Computed values

We ran self-consistent phonons (a learned potential corrected by r²SCAN, on DFT's structure as the potential relaxed it when warm) on Lu3Sc2Ge3 (P63/mcm) (temperature: 300) and found that its static frequency of the softest supercell mode at 300 K from SCPH with an r2SCAN-corrected MLIP is 36 cm-1, its static ω of the softest cell-doubling phonon (T = 300 K, SCPH, r²SCAN-corrected ML potential) is 51 cm-1, its static frequency of the lowest Γ-point optical phonon at 300 K from SCPH with an r2SCAN-corrected potential is 65 cm-1, its anharmonicity measure σ including zero-point motion at 300 K from SCPH with an r2SCAN-corrected potential is 0.15, its mean atomic volume at 300 K by SCPH with an r²SCAN-corrected machine-learned force field is 21.78 Å3/atom and its F_vib(300 K, SCPH, r2SCAN-corrected MLIP) is -32.5 meV/atom.